Calculated properties

ScHO<sub>2</sub> [Cmc2<sub>1</sub>, No. 36] / DFT (LDA) / CBM effective mass 1.55 m_0
Hf3N2O3 [Cmcm] / DFT-r2SCAN (remark: doubtful: the result may have an error that comes from the set-up or the analysis) / CBM effective mass 1.26 m_0
Ag<sub>2</sub>VNbO<sub>6</sub> [Fm-3m, No. 225] / DFT-PBEsol / CBM effective mass 0.27 m_0
ordered Hf<sub>0.5</sub>Zr<sub>0.5</sub>S<sub>2</sub>, freestanding sheet, uniaxially strained by +2.4% along a shortest lattice vector / DFT (LDA) / CBM effective mass 0.40 m_0
GaP [R-3m, No. 166], P = 4 GPa / DFT (LDA) / CBM effective mass 0.27 m_0; vs lab value: GaP (F-43m): electron mass 0.25 m_e (n-type, cyclotron mass, B along [100], pulsed-field cyclotron resonance)
thortveitite-type In<sub>2</sub>Ge<sub>2</sub>O<sub>7</sub> [C2/m, No. 12] / DFT-r2SCAN / CBM effective mass 0.27 m_0
GeHfO<sub>4</sub> [P2<sub>1</sub>/m, No. 11] / DFT-PBE / CBM effective mass 0.70 m_0
Cs2RbAsBr6 [Fm-3m], +1.5% biaxial strain in the (001) plane, other dimensions held / DFT-r2SCAN / CBM effective mass 0.54 m_0
ordered Sc<sub>0.5</sub>Al<sub>0.5</sub>N [P4/mmm, No. 123], under biaxial strain of +0.8% in the (110) plane / DFT (LDA) / CBM effective mass 0.18 m_0
SnSi<sub>5</sub>C<sub>6</sub> [Cm, No. 8], +2.4% (001) biaxial strain, out-of-plane dimension fixed / DFT-PBEsol / CBM effective mass 0.30 m_0
YSb<sub>3</sub>Te<sub>6</sub> [R3m, No. 160] / r²SCAN+rVV10 / CBM effective mass 0.31 m_0
SrCaGaTaO<sub>6</sub> [I-4, No. 82] / DFT-r2SCAN (remark: doubtful) / CBM effective mass 1.87 m_0